Simulation summary

1. Au1 Ti1 W2 [P4_2/mmc], (111) slab: DFT-r2SCAN surface formation energy 2.5 J/m2
2. Ge1 Ni3 Si5 [P3m1], (0001) slab: PET-MAD, on structures that it relaxed and DFT didn't (remark: on the Si side of (0001), next to Si) activation energy for dissociative chemisorption of H2(g) (ML potential energies and geometries) 0.83 eV, energy of the H2 dissociation transition state, optimised and evaluated with a machine-learned interatomic potential 0.83 eV, co-adsorption energy of neighbouring H2 fragments from a machine-learning interatomic potential at its own optimised geometries -0.81 eV
3. Ca1 Ni3 O6 [P6_3/m]: r²SCAN+U+rVV10 incompressibility 123 GPa
4. Ca1 La3 S12 Sb4 [P1]: DFT-r2SCAN net magnetic moment μ 0.0 μB/atom
5. Ni2 O7 Y2 [Fd-3m]: r²SCAN+U V/N 11 Å³ per atom
6. Co1 Ta1 [Pm-3m]: DFT-r2SCAN average formation energy E_f for a vacancy set 2.43 eV
7. Te3 Th1 Tl2 [P6_3/mcm]: r²SCAN+rVV10 shear modulus μ 14 GPa, elastic modulus 36 GPa
8. Mg2 S23 Zn22 [Pm]: DFT-r2SCAN net magnetic moment μ 0.0 μB/atom
9. N2 Pt1 Re1 [P6_3/mmc], (10-10) slab: DFT-PBEsol vacuum work function 5.3 eV
10. NiAs-type barium monoxide [P6_3/mmc]: DFT-HSE06 computed energy gap 3.6 eV; vs expt.: BaO (rocksalt, Fm-3m): band gap = 4.0 eV
11. Ag2 Be1 O4 Si1 [Pca2_1]: DFT-HSE06 formation enthalpy -1.8 eV per atom
12. C1 Si1 Th1 W2 [Cmcm]: DFT-HSE06 computed energy gap 0.0 eV
13. O11 P2 Si3 [P1]: r²SCAN+rVV10 formation enthalpy -2.7 eV per atom
14. MgMoN2 [P63/mmc], (0001) surface: DFT-r2SCAN surface formation energy 2.7 J/m2
15. Fe1 N2 Sr1 [P-1]: DFT-HSE06 computed min. direct gap 1.03 eV
16. tetrarooseveltite (bismuth(III) arsenate): r²SCAN+rVV10 computed energy gap 3.5 eV
17. LiAgSiS3 [Cc]: DFT-HSE06 computed energy gap 3.6 eV
18. CdP2H [C2/c]: DFT-r2SCAN shear modulus μ 27 GPa, elastic modulus 67 GPa
19. omega-phase FeCu2Al7, (111) slab, spin polarization neglected: DFT-r2SCAN vacuum work function 4.2 eV
20. Ag16 Bi1 O48 Ta15 [R-3], (10-11) slab: DFT-r2SCAN (remark: may be polar) surface formation energy 1.1 J/m2
21. Ag2 Ba2 Ni1 O2 Se2 [I4/mmm]: DFT-r2SCAN ρ 6.88 g cm⁻³, E_hull (compound itself excluded from the hull) 62 meV per atom, cohesive energy of the solid 4.26 eV per atom
22. Al1 Mn2 O8 Sc3 [P4_332]: r²SCAN+U (remark: without LO-TO splitting) highest phonon wavenumber at q = 0 (without LO–TO splitting) 656 cm⁻¹
23. O6 Ru1 Sr2 Ta1 [P2_1/c], neutral vacant O site: DFT-r2SCAN change in total cell magnetization due to one vacancy 0.00 μ_B
24. N1 O3 Sr2 Ta1 [Immm]: DFT-r2SCAN net magnetic moment μ 0.0 μB/atom
25. Mg3WO6 [R-3]: DFT-r2SCAN formation enthalpy -2.8 eV per atom
26. IrSn2 [Fm-3m], (111) surface: DFT-r2SCAN surface formation energy 0.8 J/m2
27. C32 Rb6 Te9 [Pmm2]: r²SCAN+rVV10 V/N 21 Å³ per atom
28. Ba4 Ir3 O12 [R-3m]: DFT-r2SCAN shear modulus μ 14 GPa, elastic modulus 40 GPa
29. Al1 Lu1 Mg1 O4 [Pnma]: DFT-HSE06 computed min. direct gap 5.91 eV, computed fundamental gap including spin–orbit effects 5.87 eV
30. Bi2 O5 [C2/c]: DFT-r2SCAN V/N 13 Å³ per atom
31. α-gallium germanium telluride, (0001) slab: r²SCAN+rVV10 surface formation energy 0.1 J/m2
32. Au3 Ga3 Hf2 K1 [P-6m2]: DFT-r2SCAN formation enthalpy -0.5 eV per atom